1. In2SbSe2 in P-3m1, elements: metals: r2SCAN+rVV10 lowest antisite pair formation energy 2.73 eV
2. NaAlGe in R-3m, elements: metals: DFT (r2SCAN) lowest antisite pair formation energy 1.47 eV
3. Fe2GaB in P-6m2, elements: metals: DFT (r2SCAN) lowest antisite pair formation energy 1.10 eV
4. Sr2MgPt2 in Immm: DFT (r2SCAN) lowest antisite pair formation energy 1.31 eV
5. MoSi in P4/nmm: DFT (r2SCAN) lowest antisite pair formation energy 3.34 eV
6. FeSn2 in I4/mcm: DFT (r2SCAN) lowest antisite pair formation energy 2.95 eV
7. MgRuP in Pnma: DFT (r2SCAN) lowest antisite pair formation energy 2.02 eV
8. Co2Ni2Zn in I4/mmm, elements: metals: DFT (r2SCAN) lowest antisite pair formation energy 0.36 eV
9. Sr5Rh2Bi in I4/mcm: DFT (r2SCAN) lowest antisite pair formation energy 0.96 eV
10. BaZn2As2 in P-3m1, elements: metals: DFT (r2SCAN) lowest antisite pair formation energy 3.15 eV
11. C54 TiGe2 in Fddd, elements: metals: DFT (r2SCAN) lowest antisite pair formation energy 3.47 eV
12. Co2B (dicobalt boride) in I4/mcm: DFT (r2SCAN) lowest antisite pair formation energy 3.96 eV
13. Ho3Ir in Pnma, elements: metals: DFT (r2SCAN) lowest antisite pair formation energy 4.25 eV
14. orthorhombic MnCoSi: DFT (r2SCAN) lowest antisite pair formation energy 1.38 eV
15. ZrRhGe in Pnma, elements: metals: DFT (r2SCAN) lowest antisite pair formation energy 2.32 eV
16. CaCu5-type ThNi5, elements: metals: DFT (r2SCAN) (remark: another defect is cheaper) lowest antisite pair formation energy 6.45 eV
17. Co2NbAl in P4/mmm: DFT (r2SCAN) lowest antisite pair formation energy 0.04 eV
18. KBaZrTaO6 in P4/nmm, elements: metals: DFT (r2SCAN) lowest antisite pair formation energy 0.15 eV
19. ScCu2Si2 in I4/mmm, elements: metals: DFT (r2SCAN) lowest antisite pair formation energy 1.55 eV
20. C15 LuCo2, elements: metals: DFT (r2SCAN) lowest antisite pair formation energy 2.35 eV
21. SrZn2N2 in P6_3/mmc: hybrid DFT (HSE06) lowest antisite pair formation energy 3.53 eV
22. RbNbSe2 in P6_3/mmc, elements: metals: r2SCAN+rVV10 lowest antisite pair formation energy 7.12 eV
23. ordered CdTe0.5Se0.5 in P-4m2, elements: metals: hybrid DFT (HSE06) lowest antisite pair formation energy 3.72 eV
24. Y2Po3 in R-3m, elements: metals: DFT (r2SCAN) (remark: another defect is cheaper) lowest antisite pair formation energy 6.17 eV